DFT results

compound, space group, system, functional, remark, result
Hf3GeSn2, P3m1, -, HSE06, -, ΔHf 0.0 eV atom⁻¹
Ta2MgO6, "C2/m, #12", -, MACE-MPA-0 (machine-learned potential), -, Voigt–Reuss–Hill shear modulus 50.06 GPa; Hill-averaged Young's modulus 129.9 GPa; Poisson's ratio νH in the Hill approximation 0.297; vL (polycrystal) 4.994 km/s; polycrystalline transverse sound velocity 2.681 km/s; θD^el 381.3 K
AlInMgO4, "Imma, #74", -, PBEsol, -, ΔHf -2.4 eV atom⁻¹
Rb3Cl2Br, "P-3m1, #164", -, SevenNet-0+D3(BJ) (machine-learned potential), -, ΔHf -2.1 eV atom⁻¹
Cd6S5Se, "P31m, #157", -, PBEsol, -, ΔHf -0.6 eV atom⁻¹
Ag3Ti, "P63/mmc, #194", -, EAM (force field), -, average volume per atom 17 A^3/atom
LuLaS2F2, "C2/m, #12", -, WC, doubtful: it includes the strain energy of another functional's geometry, ΔE_mix vs. P63/mmc LaSF and P63/mmc LuSF 22.86 meV atom⁻¹
Sr2CaInC, P4/mmm, -, WC, without LO-TO splitting, highest phonon wavenumber at q = 0 (without LO–TO splitting) 323 cm⁻¹
VTa2B2, P4/mbm, -, HSE06, -, D(E) averaged from about 0.2 eV below to about 0.2 eV above EF 0.243 states/eV per atom
Cs2BiF6, P-3m1, -, SevenNet-0 (machine-learned potential), -, bulk modulus B 16 GPa
GaB3Sb2As2, "Cm, #8", uniaxial strain ∥ [010]: -1%, PET-OMAD-S (machine-learned potential), -, strain energy Es 0.732 meV atom⁻¹; uniaxial stress σ (positive in tension) -1.408 GPa
PtS, P42/mmc, -2.4% biaxial strain in the (110) plane, optB86b-vdW, -, strain energy Es 9.142 meV atom⁻¹; ⟨σ∥⟩ (tension positive) -3.213 GPa
BePd2, I4/mmm, -, r2SCAN, -, ΔHf -0.5 eV atom⁻¹
InAu2AsS4, P1, at 4 GPa, PBEsol, doubtful, average high-frequency dielectric constant 14.89; zero-frequency electronic refractive index (directional average) 3.859
ZnBa2F6, "P-3m1, #164", -, PBEsol, without LO-TO splitting, highest phonon wavenumber at q = 0 (without LO–TO splitting) 446 cm⁻¹
AuCaSb, "P63mc, #186", uniaxial strain ∥ [1-100]: -1.2%, optB86b-vdW, -, D(E) averaged from about 0.2 eV below to about 0.2 eV above EF 0.104 states/eV per atom